DFT results

Q: What does hybrid DFT (HSE06) give for the Taᵢ defect in α-Al₂O₃ (net spin 1 μB at charge +4 and 0 μB at charge +3) (remark: the same atoms are lower as another defect; an unsure charge correction; one vibration describes it poorly; such values missed their lab check)?
A: The HR factor, q = +4, starting at the q = +3 geometry is 34, the effective vibrational quantum ħΩ at charge +4 along the generalized coordinate Q between charge states +4 and +3 is 35 meV, the HR factor, q = +3, starting at the q = +4 geometry is 44, the effective vibrational quantum ħΩ at charge +3 along the generalized coordinate Q between charge states +4 and +3 is 52 meV, the full width at half maximum of the emission band at 0 K for electron capture at charge +4 is 0.58 eV and the photoluminescence linewidth at 0 K for recombination of a valence-band hole with the defect in charge state +3 is 0.60 eV.

Q: What does r2SCAN+rVV10 give for the band of the skeletal bend at CH bonded to two C and Rh (mixed with the skeletal bend at Rh bonded to two C and 9 Rh; the highest in wavenumber of 3 such; one mode per cell) at the reacting site before the step C5H5* + H* → CpH (earlier: CpH dissociates at a bond to H) on Rh(111) with no preadsorbed species (1.0 nm² cell)?
A: The relative weight of the specified vibration in the band is 60 %.

Q: What does harmonic transition-state theory on rev-vdW-DF2 give for the elementary step SiH₃CH₃* → SiH₂CH₃* + H* on the Co/Si-terminated CoSi(100) surface precovered by 0.6 iPr-dad nm⁻² (1.56 nm² cell, iPr-dad: 1,4-diisopropyl-1,4-diazabutadiene) (remark: this method missed its lab check on clean surfaces' barriers)?
A: The log10 kb (s⁻¹ per site, unit coverages) at 300 °C is 6.8 and the log10 of the probability of reaction per impinging gas molecule at 300 °C, provided the layer does not block it is 0.0.

Task: estimate the PBEsol ΔSCF on r2SCAN+rVV10 geometries result for a Si atom (bonded to 3 Cl and Si, and to Ge of the surface) of intact adsorbed Si2Cl6 on bare Si0.5Ge0.5(100), with buckled dimers (p(2×2)) (coverage 0.82 per nm²) (remark: not checked against measurements; one random arrangement of the alloy; at best metastable, as a reacted form is lower).
Answer: Si 2p3/2 BE shift (reference: Si attached to Si and 3 Cl in Si₂Cl₆ vapor) -2.51 eV

Q: What does DFT (LDA) give for wurtzite Zn0.67Mg0.33O with Sr on 16.7% of the cation sites (stress-free, one quasi-random Zn24Mg16Sr8O48 cell, single domain) (remark: not checked against measurements)?
A: The stiffness coefficient C11 is 161 GPa, the stiffness coefficient C12 is 103 GPa, the stiffness coefficient C13 is 97 GPa, the stiffness coefficient C33 is 164 GPa and the stiffness coefficient C44 is 33 GPa.

Task: estimate the r2SCAN on HSE06 geometries result for a V(Mg)-N(O) pair in MgO (charge -1, spin 1, about C2v symmetry, nucleus: O with 6 Mg at 2.10 to 2.11 Å, 5.93 Å from the atom with the most spin, mean of 2 alike) (remark: in a test radical the isotropic part was over 25% off the all-electron value).
Answer: isotropic hyperfine parameter a for ¹⁷O -0.34 MHz and anisotropic ¹⁷O hyperfine coupling constant b (A∥ = a + 2b) -0.28 MHz

Q: What does DFT (r2SCAN) give for the Zn-H pair (Zn on Cu's site and interstitial H) in Cu [Fm-3m] (108-site supercell, 3.99 Å apart, sharing 1 host neighbour, H beside 6 Cu)?
A: The change in relaxation volume upon pair formation is -0.1 Å^3, the maximum displacement d_max of the host atoms is 0.04 Å, the q_Bader(Zn) is 0.28 e, the d_min(Zn-Cu) is 2.52 Å, the displacement of Zn from the ideal lattice site is 0.01 Å and the q_Bader(H) is -0.28 e.

Task: estimate the rev-vdW-DF2 result for an ordered monolayer of the sulfonic acid C4H10O3S (R-SO3H → RSO3* + H*, R = butyl, H* on a surface anion) on unmodified ZrO₂(001) in the monoclinic phase (2.48 molecules per nm², 2 per cell) (remark: this kind of calculation missed its lab check; such tilts were far too large; includes a rearrangement of the surface).
Answer: mean chain tilt from the substrate normal 61.5 deg

Task: estimate the r2SCAN ΔSCF on r2SCAN+rVV10 geometries result for a C atom (bonded to 3 H and O; one of 3 alike) of intact adsorbed Si(nPr)(OMe)3 on dehydrated amorphous SiO₂ with strained, exposed Si sites and 1.4 free OH/nm² (coverage 0.69 per nm²) (remark: not checked against measurements; one small patch, and a learned potential made the glass; the surface is metastable, as it has a lower form).
Answer: core-level C 1s binding-energy shift (relative to C bonded to 3 H and O in gaseous Si(nPr)(OMe)3, a mean over 3 such atoms) 0.69 eV, initial-state part of the C 1s shift (relative to C bonded to 3 H and O in gaseous Si(nPr)(OMe)3, a mean over 3 such atoms) 1.45 eV and final-state (screening) part of the C 1s shift (relative to C bonded to 3 H and O in gaseous Si(nPr)(OMe)3, a mean over 3 such atoms) -0.76 eV

Q: What does r2SCAN on r2SCAN+rVV10 geometries give for a Ge atom (bonded to 4 H) of intact adsorbed GeH4 on clean (001) face of HfO₂ in the monoclinic phase (coverage 0.95 per nm²) (remark: the surface is metastable, as it has a lower form; at best metastable, as a reacted form is lower)?
A: The ground-state partial charge on Ge from Bader analysis is 1.33 e, the QTAIM charge of Ge in the presence of the core hole, including the hole's charge is 1.37 e and the Bader electron gain ΔN of the adsorbate in response to core ionization (overestimates the transferred charge) is 0.16.

Task: estimate the ωB97M-V//r2SCAN+rVV10 result for GaMe3 adsorbed on GaN(10-10), with one F on each top Ga and one H on each top N (coverage 1.01 per nm², reacted: split into GaC2H6F (with F from the surface, on F) and CH3 (on Ga), 1 Ga-C bond opened) (remark: not checked against measurements; other products may be lower).
Answer: adsorption energy with surface reaction, referenced to the gas-phase molecule (exothermic negative) -1.80 eV

Q: What does DFT (r2SCAN) give for an O atom (bonded to 1 In, 2 Ga and 1 Zn at 1.84 to 2.34 Å) in amorphous 1:4:1 indium-gallium-zinc oxide (defect-free, quenched sample 5) (remark: such values missed their lab check; a learned potential made the glass)?
A: The C_Q(¹⁷O) is -2.56 MHz and the η (EFG) is 0.74.

Q: What does r2SCAN+rVV10 give for the reaction AsH3(g) → AsH2* + H* (dissociative adsorption; AsH2 goes to the In atom and H to the As atom) at two bonded surface atoms (bare In and bare As) on clean InAs(110) (1.57 nm² cell)?
A: The TS distance between the As and In atoms that become bonded is 2.68 Å, the TS distance between the H and As atoms that become bonded is 1.76 Å, the TS bond length of the As–H bond that is cleaved is 1.88 Å and the lower limit of the transition-state imaginary frequency is 771 cm-1.

Task: estimate the hybrid DFT (HSE06) result for Au on Si's site next to Ga on Si's site in diamond cubic Si [Fd-3m] (charge +1, spin 1/2, about Cs symmetry, nucleus: Si with 4 Si at 2.33 to 2.36 Å, 6.14 Å from the atom with the most spin, mean of 2 alike).
Answer: atomic spin population (Voronoi partitioning) 0.029 electrons, Ns↑ − Ns↓ in the atom's PAW sphere 0.001 electrons, net p-electron spin within the atom's projector augmented-wave sphere 0.011 electrons and integrated d spin density inside the atomic PAW sphere 0.002 electrons

Task: estimate the DFT (r2SCAN) result for the recoil ejection of AlF from the surface of (100) surface of aluminum, initially bare, with 9.4 fluorine atoms added per square nanometer (kick along the outward normal to the group AlF as a whole, which has 4 Al-F bonds to the surface and whose Al lies 2.09 Å below the highest atom, 1.27 nm² cell at 0 K).
Answer: mean aluminum-fluorine bond length to the surface before the kick 1.80 Å, d_Al–F (intragroup, before kick) 1.64 Å, total QTAIM charge of the group prior to recoil 1.72 e, Bader charge on the kicked Al atom before the kick 2.55 e and average QTAIM charge of the F atoms directly bonded to it before the impulse -0.91 e

Q: What does ωB97M-V/C-PCM//B3LYP-D4 give for aqueous Al–O bond breaking by the HF₂⁻ ion in a silicate of aluminum modeled as the cluster [Al(OH)₃-OSi(OH)₃]⁻ (3 further explicit waters, etchant at 1 mol/L, a path on which the metal first binds the new group) (remark: this method missed its lab check; continuum solvation is poor at so high a charge; includes the metal's uptake of water; the metal may hold too few waters; forms with a further bridge, which can be much lower, were left out)?
A: The Gibbs free energy of the first transition state (Al-F bond formation and H transfer) relative to the separated reactants at 25 °C is 27.1 kJ mol⁻¹ and the Gibbs energy at 25 °C of the second transition state, where the aluminum–fluorine bond forms, referenced to infinitely separated reactants is -7.3 kJ mol⁻¹.

Q: What does HSE06 on r2SCAN geometries give for an O atom (bonded to 3 In and 1 Zn; 1.77 Å from the defect) at interstitial H (charge +1; as a hydroxyl; nearest metals Zn at 2.5 Å, Zn at 2.5 Å, Zn at 2.6 Å, In at 2.7 Å and In at 3.2 Å) in amorphous In-Ga-Zn oxide (In:Ga:Zn = 2:1:3) (remark: such values missed their lab check; a learned potential made the glass; includes a lasting rearrangement of the glass)?
A: The C_Q(¹⁷O) is -1.76 MHz.

Task: estimate the harmonic transition-state theory on RPBE//rev-vdW-DF2 result for the reaction HCl* → Cl* + H* on Si-terminated NbSi2(10-12) precovered with 13.7 O per nm² (1.53 nm² cell) (remark: the surface itself rearranges; the layer rearranges into a lower form than its reference; an adsorbed state may be short-lived; only a state on top of the layer, and a chemisorbed one may have been missed; the layer has a lower arrangement that the search missed; counts from the reactant's rearranged layer; the top may be too high, as its layer is in a higher form than the reactant's; may include a further rebuilding of the surface; a lower path, on which other bonds change too, may exist; no saddle, as the path falls straight to the products).
Answer: log10 of the forward rate constant in s⁻¹ at 200 °C 10.1, log10 of the forward rate constant in s⁻¹ at 300 °C 10.3 and log10 of the forward rate constant in s⁻¹ at 400 °C 10.4

Q: What does PBE0-D3(BJ)/SMD//B3LYP-D4 give for the aqueous cleavage of the Si-O bond of Si(OH)3-OC(O)CH3 (a cluster model of deposited SiO2) by water (3 further explicit waters, in pure water, associative path) (remark: this method missed its lab check)?
A: The ΔG of the reactant complex vs. separated reactants (25 °C) is 3.3 kJ mol⁻¹, the Gibbs free energy of the first transition state (Si-O bond formation) relative to the separated reactants at 25 °C is 37.8 kJ mol⁻¹, the ΔG(INT) vs. separated reactants (adduct, 25 °C) is 24.8 kJ mol⁻¹ and the free energy of the product complex with respect to the isolated reactants at 25 °C is -14.8 kJ mol⁻¹.

Task: estimate the TASK result for the H interstitial at the SiO₂/Si₀.₅Ge₀.₅(001) interface (Si₀.₅Ge₀.₅ strained to Si) (5.4 Å into the amorphous SiO2 from interface 1, bonded to 1 O at charge +1, bonded to 1 Si at charge -1) (remark: one site in one model; one charge is only metastable; its depth differs with its charge; the same calculation in HSE06 missed its lab check).
Answer: Fermi level position above the Si₀.₅Ge₀.₅ VBM where the stable charge state changes between 0 and -1 -0.18 eV

Task: estimate the DFT-PBEsol result for the band of the symmetric C-H stretch of CH2 bonded to C and three Ru (one mode per cell) at the reacting site before the step ZnEt* → Zn* + Et* (earlier: ZnEt2 dissociates at its bond to Et) on Ru(0001) with no preadsorbed species (1.0 nm² cell) (remark: not checked against measurements).
Answer: infrared band strength per cell for out-of-plane polarisation 1.5 km/mol

Task: estimate the r2SCAN ΔSCF result for an O atom (neighbours Zn at 1.93 Å (which has 4 O), Zn at 1.98 Å (4 O), Zn at 2.05 Å (5 O), Zn at 2.15 Å (4 O); 2.5 Å from the defect) at interstitial H (charge -1; as H on metal; nearest metals Zn at 1.6 Å, Zn at 1.7 Å, Zn at 2.0 Å, Zn at 2.7 Å and Zn at 3.4 Å) in amorphous Ga-Zn mixed oxide with a molar Ga-to-Zn ratio of 1:2 (remark: not checked against measurements; a learned potential made the glass; usually not the lowest form at this charge; without the cell's charged background, about 0.2 eV higher per unit of positive charge).
Answer: O 1s XPS binding energy shift vs. the mean over O atoms in the defect-free film -1.24 eV

Q: What does PBEsol at r2SCAN's lattice give for an In(Zn)-Al(Zn) pair in SeZn (charge 0, Cs symmetry)?
A: The mean bond length d_Al–Se from the defect Al to its 3 nearest Se atoms (64-atom host supercell, 1×1×1 k-mesh) is 2.460 Å.

Q: What does PBE0-D3(BJ)//ωB97X-D3(BJ) give for gaseous Sb(NHMe)3 (name: tris(methylamido)antimony) (remark: not checked against measurements; the ion is at best metastable)?
A: The adiabatic electron affinity (AEA) is -0.32 eV and the first VDE of the corresponding monoanion is 0.79 eV.

Q: What does DFT (r2SCAN) give for an In atom (bonded to 5 O; 2.89 Å from the defect) at interstitial H (charge -1; as H on metal; nearest metals In at 1.9 Å, In at 2.0 Å, Zn at 2.7 Å, In at 2.9 Å and In at 3.5 Å) in amorphous In-Zn oxide (In:Zn = 5:1) (remark: such values missed their lab check, which had only other elements; a learned potential made the glass; usually not the lowest form at this charge; includes a lasting rearrangement of the glass)?
A: The indium-115 quadrupolar coupling C_Q is 273 MHz and the η (EFG) is 0.54.

Task: estimate the DFT (r2SCAN) result for an In atom (with a share of the trapped electrons; neighbours O at 2.14, 2.20, 2.22, 2.30 and 2.53 Å; nearest metal In at 2.93 Å; 2.17 Å from the defect) at an O vacancy holding one H (charge -1; as H on metal; the missing O was bonded to 2 In and 2 Zn; nearest metals In at 1.9 Å, Zn at 2.1 Å, Zn at 2.1 Å, In at 2.2 Å and Zn at 3.5 Å) in amorphous In-Zn oxide (In:Zn = 1:2) (remark: not checked against measurements; a learned potential made the glass; it may ionize in a larger cell; metals trap two of the electrons, and in HSE06 such forms are almost never as stable as charge +1; without the cell's charged background, about 0.2 eV higher per unit of positive charge; with the core hole its sign may differ).
Answer: ΔEB(In 1s, initial state) with respect to the pristine-film In average -0.11 eV and In 1s binding energy shift in the initial-state approximation, relative to the same atom without the defect 0.08 eV

Task: estimate the HSE06 at r2SCAN's lattice result for a P(Si)-N(O) pair in O₄SiZr [I4₁/amd, no. 141] (charge +1, Cs symmetry, local vibrational mode: the only one) (remark: its lab check passed, but had no case like this; may lie within the host's longitudinal optical band).
Answer: harmonic vibrational frequency 1139 cm-1

Task: estimate the RPBE on rescaled r2SCAN geometries result for a freestanding 1.8-nm-thick (101̄0)-oriented thin film of Al₃Ni₂ [P3̄m1, no. 164] (16 atomic layers, both faces Al-terminated).
Answer: Fermi-level DOS per atom 0.278 states/(eV atom)

Task: estimate the TASK result for an N dangling bond (backed by three Ga) with added F near the interface of SiO2 on the polar faces of GaN (1.1 Å into the GaN from interface 2, the N face, (000-1), of GaN against SiO2) (remark: one site in one model; a lower structure may be missing; the passivant doesn't stay bonded at the defect; the defect moves or rebonds away from this site; a nearby site is lower; a lower state of another sort isn't counted; the same calculation in HSE06 missed its lab check).
Answer: Fermi level position above the GaN VBM where the stable charge state changes between 0 and -1 0.47 eV

Task: estimate the r2SCAN+rVV10 result for PtSSe on PtS₂ with the Se plane at the interface (Se-Pt-S upward), sliding from AbC AcB to AbC BaC stacking (sites lettered from the bottom, anions in capitals, strained to a common lattice) (remark: not checked against measurements).
Answer: work of separation of the AbC AcB stacked bilayer 19.97 meV/Å², sliding barrier out of AbC AcB stacking 26.84 meV per unit cell, sliding energy barrier per unit area, starting from AbC AcB stacking 2.439 meV/Å², sliding barrier out of AbC BaC stacking 16.49 meV per unit cell and interlayer shear strength τs out of AbC AcB stacking 570 MPa

Q: What does ωB97X-D3(BJ) give for gaseous Pt(vtms)(CO)2 (name: dicarbonyl(vinyltrimethylsilane)platinum)?
A: The Hirshfeld charge of the platinum atom is 0.21 e, the Hirshfeld charge on the vinyltrimethylsilane ligand is -0.18 e and the Hirshfeld charge on each CO ligand is -0.02 e.

Q: What does ωB97M-V/C-PCM//B3LYP-D4 give for the aqueous reaction Si(NH₂)₃-NH₂ + HF₂⁻ (Si–N scission, SiN_x cluster model) (4 further explicit waters, etchant at 1 mol/L, associative path) (remark: this method missed its lab check; ωB97M-V's Si-N barriers are far below those from measured etch rates)?
A: The Gibbs free energy of activation ΔG‡ at 25 °C for the greatest climb from the reactants or any previously reached minimum is 51.3 kJ mol⁻¹ and the lg(k/s⁻¹) per bond from Eyring theory at 25 °C and c(etchant) = 1 mol/L is 3.8.